Simulation summary

Calculations on single-atom B adsorbate on the Ru(10-15) facet with rev-vdW-DF2 yield a nearest surface Ru distance from adsorbate B of 2.09 angstrom.